Simulation summary

| formula | symmetry | case | theory | remark | result |
|---|---|---|---|---|---|
| trigonal titanium iridium phosphide TiIrP | P31m, no. 157 | S_P (9-fold site), 1 of 9 replaced | DFT-LDA | doubtful: it includes the strain energy of another functional's geometry | substitution energy 0.53 eV |
| CsTlI4 | P21/c | - | DSH | doubtful | computed widest gap near the Fermi level 3.009 eV |